Computed values

With r2SCAN+rVV10, we obtain for the band of the bend of CH bonded to two C (mixed with the C-C stretch of CH bonded to two C; O-C stretch of CH3 bonded to O; the 3rd highest in wavenumber of 8 such; one mode per cell) at the reacting site after the step O-H* + SiPh(OMe)3 → O-SiPh(OMe)2* + MeOH on hydroxylated (101) face of α-cristobalite SiO2 with 4.9 OH nm⁻² present as single silanols (in-plane cell area of 1.6 nm²) (remark: the product may have lower forms) a share of the named motion in the band of 40 %.